## BiSbS3 [Immm], at 6 GPa
rev-vdW-DF2 results
volume: 22.2 Å3/atom

## orthorhombic AsNbPTa [Imm2, orthorhombic], uniaxial strain ε = +2% along [100]
PBE results
volume: 16.9 Å3/atom